At the HISS level, the AlZn₄Ti₅(110) surface in No. 123 (7.9 Å thick layer) (remark: doubtful) shows a work function of 3.80 eV. At the HSE03 level, a (0001) film of CaAu3Zn3 (about 10 Å thick (on the ordered crystal's own axes), with Sr for the outermost Ca) shows a work function of 2.83 eV. At the WC level, the Sn₂AgAu(010) surface in No. 11 (6.5 Å thick layer) (remark: doubtful: the k-mesh, or the interpolation on it, may be too coarse) shows a work function of 4.29 eV. At the GGA-PBEsol level, the SnPd₈(110) surface in No. 139 (17.6 Å thick layer) shows a work function of 5.05 eV. At the DFT-LDA level, the (110) surface of V3Al in P4/mmm (4.3 Å film) shows a work function of 4.93 eV. At the r²SCAN level, the L12-ordered Pt₃Cr(111) surface (6.7 Å thick layer) (remark: doubtful) shows a work function of 5.30 eV. According to r²SCAN, a (100) film of YbCu2Si2 (about 8 Å thick) has a work function of 4.24 eV. At the AM05 level, the (11-20) surface of Ti4SnBiN2 in P-6m2 (8.0 Å film) shows a work function of 3.38 eV. According to HSE, the (11-20) surface of BaInGe in P3m1 (9.1 Å film) has a work function of 3.56 eV. At the r²SCAN level, the (11-20) surface of Fe3Co2Ni2 in R3m (4.9 Å film) shows a work function of 4.21 eV. At the PBEsol+SOC level, a (110)-cut slab of AlGd (~8 Å thick) shows a work function of 3.56 eV. At the DFT-LDA level, the (110) surface of HfPdNi in I4mm (9.3 Å film) shows a work function of 4.54 eV. At the GGA-PBEsol level, a (110)-cut slab of GaFeMn₂ (~8 Å thick) (remark: doubtful) shows a work function of 4.70 eV. According to HSE, the AuZr₂Ge₂(100) surface in No. 127 (13.6 Å thick layer) has a work function of 3.56 eV. At the BEEF-vdW level, the (010) surface of CaLa2Ni4Ga2 in C2/m (6.2 Å film) shows a work function of 3.23 eV. At the HSEsol level, the Pt₂Co₅(001) surface in No. 12 (11.4 Å thick layer) shows a work function of 4.54 eV.